Calculated properties

formula & space group & method & result & lab value \\
\hline
CdHg2Se3 & Cc, No. 9 & r2SCAN+rVV10 & density 7.21 g/cm³; energy above competing phases 20 meV/atom; cohesive energy 2.21 eV/atom; states at Fermi level 0.00 per eV per atom & - \\
VAg6Cl8 & Fm-3m, No. 225 & r2SCAN+rVV10 & density 4.97 g/cm³; energy above competing phases 23 meV/atom; cohesive energy 3.17 eV/atom & - \\
Th3As5S & Pmmn, No. 59 & DFT (r2SCAN) & density 8.49 g/cm³; energy above competing phases 108 meV/atom; cohesive energy 5.23 eV/atom; states at Fermi level 0.29 per eV per atom & - \\
Au3Sc & I4/mmm, No. 139 & DFT (r2SCAN) & density 14.70 g/cm³; energy above competing phases 50 meV/atom; cohesive energy 4.22 eV/atom; states at Fermi level 0.40 per eV per atom & - \\
AlZr4C3 & P63/mmc, No. 194 & DFT (r2SCAN) & density 5.81 g/cm³; energy above competing phases 16 meV/atom; cohesive energy 7.04 eV/atom; states at Fermi level 0.18 per eV per atom & - \\
HfMgAs2 & P3m1, No. 156 & DFT (r2SCAN) & density 6.32 g/cm³; energy above competing phases 119 meV/atom; cohesive energy 4.30 eV/atom & - \\
SrZr2CN2 & P-3m1 & DFT (r2SCAN) & density 6.10 g/cm³; energy above competing phases 42 meV/atom; cohesive energy 6.41 eV/atom; states at Fermi level 0.07 per eV per atom & - \\
InScPbTeSe6 & C2, No. 5 & r2SCAN+rVV10 & density 5.69 g/cm³; cohesive energy 3.63 eV/atom & - \\
Ti9In3O2 & C2/m & DFT (r2SCAN) & density 6.12 g/cm³; energy above competing phases 38 meV/atom; cohesive energy 4.90 eV/atom; states at Fermi level 0.45 per eV per atom & - \\
GeNb2Te4 & P-1, No. 2 & r2SCAN+rVV10 & density 6.90 g/cm³; energy above competing phases -27 meV/atom; cohesive energy 4.50 eV/atom & - \\
SnBa3O5 & C2, No. 5 & DFT (r2SCAN) & density 6.37 g/cm³; cohesive energy 5.26 eV/atom & - \\
V2O5 & Pnnm & DFT (r2SCAN) & density 3.32 g/cm³; energy above competing phases 11 meV/atom; cohesive energy 5.83 eV/atom & V2O5 (orthorhombic, Pmmn): density 3.35 g/cm³, cohesive energy 3802 kJ/mol, or 5.629 eV per atom (atomization energy at 0 K) \\